Calculations on SrLaGaS4 [P21/m] with r2SCAN+rVV10 (remark: has imaginary modes; without LO-TO splitting) yield a highest optical phonon frequency at Γ of 390 cm-1.